When a C atom (in a molecule with no bond to the surface; bonded to 2 H and 2 C) of intact adsorbed Si(nPr)(OMe)3 on amorphous SiO₂ with 4.1 OH groups/nm² (coverage 0.69 per nm²) is calculated with r2SCAN+rVV10 (remark: one small patch, and a learned potential made the glass; the surface is metastable, as it has a lower form), the carbon–hydrogen bond length is 1.10 angstrom, the shortest C–C bond is 1.52 angstrom, the longest C–C bond length is 1.53 angstrom and the height relative to the topmost heavy atom of the surface before adsorption is -0.7 angstrom. We ran r2SCAN+rVV10 on a C atom (bonded to 3 H and O; one of 4 alike) of intact adsorbed Hf(OMe)4 on TiN(111) covered by 2/3 ML O + 1/3 ML OH, both on the N sites that continue the bulk lattice (coverage 1.08 per nm²) (remark: an idealized termination) and found that its carbon–hydrogen bond length is 1.09 angstrom, its carbon–oxygen bond length is 1.42 angstrom and its height relative to the topmost heavy atom of the surface before adsorption is 3.2 angstrom. We ran r2SCAN+rVV10 on a C atom (bonded to 3 H and Ga; one of 3 alike) of intact adsorbed GaMe3 on β-Si3N4(0001) with 6.0 NH2 and 6.0 NH per nm² (coverage 0.67 per nm²) and found that its carbon–hydrogen bond length is 1.09 angstrom, its carbon–gallium bond length is 1.99 angstrom and its height relative to the topmost heavy atom of the surface before adsorption is 2.4 angstrom. When a C atom (in C5HF6O2, which has no bond to the surface; bonded to H and 2 C) of reacted hexafluoroacetylacetone (enol) (split into C5HF6O2 (with no bond to the surface) and H (on N)) on AlN(0001) surface with 3/4 of the topmost Al atoms terminated by NH₂ and the remaining 1/4 by NH₃ (coverage 1.00 per nm²) is calculated with r2SCAN+rVV10 (remark: the slab has an unscreened polarization field; other products may be lower), the carbon–hydrogen bond length is 1.08 angstrom, the shortest C–C bond is 1.39 angstrom, the longest C–C bond length is 1.41 angstrom and the height relative to the topmost heavy atom of the surface before adsorption is 3.3 angstrom. We ran r2SCAN+rVV10 on a C atom (bonded to 2 H and 2 C) of intact adsorbed EtCOOH on O(2×2)/Ru(0001) surface with hcp-site O at 1/4 ML coverage (coverage 0.99 per nm²) and found that its carbon–hydrogen bond length is 1.09 angstrom, its shortest C–C bond is 1.50 angstrom, its longest C–C bond length is 1.52 angstrom and its height relative to the topmost heavy atom of the surface before adsorption is 3.3 angstrom. We ran r2SCAN+rVV10 on a C atom (bonded to 3 H and C) of intact adsorbed EtOH on amorphous HfO₂ with 6.7 OH groups/nm² (coverage 0.84 per nm²) (remark: one small patch, and a learned potential made the glass) and found that its carbon–hydrogen bond length is 1.09 angstrom, its bond length d(C-C) is 1.51 angstrom and its height relative to the topmost heavy atom of the surface before adsorption is -0.3 angstrom. We ran r2SCAN+rVV10 on a C atom (bonded to H and 2 C, and to Mo of the surface; one of 4 alike) of intact adsorbed MgCp2 on Mo(110) (clean surface) (coverage 0.89 per nm²) (remark: partly dissociated, with a bond stretched by over 18%) and found that its carbon–hydrogen bond length is 1.09 angstrom, its shortest C–C bond is 1.43 angstrom, its longest C–C bond length is 1.48 angstrom, its C(adsorbate)-Mo(surface) bond distance is 2.31 angstrom and its height relative to the topmost heavy atom of the surface before adsorption is 2.4 angstrom. When a C atom (bonded to 2 H, C and Al; C-C 1.54 Å, C-Al 1.99 Å) of intact adsorbed AlEt3 on bare (0001) surface of α-Al₂O₃ (coverage 0.73 per nm²) is calculated with r2SCAN+rVV10 (remark: at best metastable, as a reacted form is lower), the carbon–hydrogen bond length is 1.10 angstrom and the height relative to the topmost heavy atom of the surface before adsorption is 2.7 angstrom.